DFT results

We ran r²SCAN on orthorhombic Y3Pt5Si in Imma and found that its density of states at the Fermi level is 0.44 per eV per atom.
We ran r²SCAN on monoclinic FeNi in C2/m and found that its density of states at the Fermi level is 0.74 per eV per atom.
When Y5Ir4Au in P4/mmm is calculated with r²SCAN, the density of states at the Fermi level is 0.28 per eV per atom.
We ran r²SCAN on orthorhombic ScHf3Zn4 in Pmmm and found that its density of states at the Fermi level is 0.59 per eV per atom.
We ran r2SCAN+rVV10 on orthorhombic YGeBi in Cmcm and found that its density of states at the Fermi level is 0.31 per eV per atom.
We ran r²SCAN on monoclinic Mg16ZnAl12 in Cm and found that its density of states at the Fermi level is 0.31 per eV per atom.
When orthorhombic Ag5Au6Ge in Immm is calculated with r²SCAN, the density of states at the Fermi level is 0.30 per eV per atom.
When Y5Zn2Bi in I4/mcm is calculated with r²SCAN, the density of states at the Fermi level is 0.63 per eV per atom.
We ran r²SCAN on tetragonal Hf2TiPd2Al5 in P4/mbm and found that its density of states at the Fermi level is 0.44 per eV per atom.
When monoclinic AgGaSn in Cm is calculated with r²SCAN, the density of states at the Fermi level is 0.33 per eV per atom.
When rhombohedral AgZn6Ga12 in R-3 is calculated with r²SCAN, the density of states at the Fermi level is 0.28 per eV per atom.
When triclinic Pd2Au3Zn in P-1 is calculated with r²SCAN, the density of states at the Fermi level is 0.33 per eV per atom.